LuTe3 (space group Cmcm), r2SCAN structure, axes a < c < b
functional: r2SCAN + Boltzmann transport with a constant relaxation time
remark: this method missed its lab check on Hall coefficients for a constant mean free path; without dispersion, so weakly bound layers or chains may lie too far apart; so anisotropic that a polycrystal's value can lie far from the mean; numerically unsure, as it hardly conducts in one direction
ordinary Hall coefficient for B ∥ a and ω<sub>cτ</sub> ≪ 1 at 295 K (R<sub>H</sub> < 0 for electrons): -2.60 ×10⁻¹⁰ m³/C
ordinary low-field Hall coefficient R<sub>H</sub> for B ∥ b at 295 K (negative for electrons): 0.628 ×10⁻¹⁰ m³/C
R<sub>H</sub> (ordinary, B → 0, B ∥ c, T = 295 K, negative if electron-like): -7.76 ×10⁻¹⁰ m³/C
295 K ordinary Hall coeff. (low field, avg. over directions, − for electrons, + for holes): -3.24 ×10⁻¹⁰ m³/C

germanium (space group Fd-3m), Ge primary knock-on atom (PKA), bonded to 4 Ge, 144-atom cell at 0 K, kicked along [-1 -0.52 -0.09], 43° from pointing at a bonded neighbour, on a line that passes 1.2 Å from the Ge atom 3.8 Å ahead, one trajectory after a recoil of 17.2 eV
functional: r2SCAN molecular dynamics
PKA displacement at t = 62.21 fs: 2.98 angstrom
PKA displacement at t = 87.85 fs: 3.18 angstrom
PKA displacement at t = 131.15 fs: 3.33 angstrom
PKA displacement at t = 198.65 fs: 3.41 angstrom
PKA displacement at t = 301.12 fs: 3.46 angstrom
PKA displacement at t = 447.12 fs: 4.37 angstrom